[r2SCAN+SOC] wurtzite MgSe [No. 186]: spin-orbit split-off energy = 0.38 eV, spin-splitting energy ΔE (VB) = 1 meV, VB spin-splitting coefficient α = 0.07 eV Å, conduction band spin-splitting energy = 0.00 meV
[r2SCAN+SOC] LuSBr [Pmmn]: spin-orbit split-off energy = 0.23 eV, spin-splitting energy ΔE (VB) = 0.00 meV, VB spin-splitting coefficient α = 0.00 eV Å, conduction band spin-splitting energy = 0.00 meV, conduction-band spin-splitting constant α = 0.00 eV Å